DFT results

At the r2SCAN meta-GGA level, a sheet of NiPSe2S (remark: not the ground state) shows a largest on-site spin moment of 1.347 μ_B.

According to r2SCAN meta-GGA, a rutile VO₂(0 0 1) slab (4.3 Å film) has a largest on-site spin moment of 0.918 μ_B.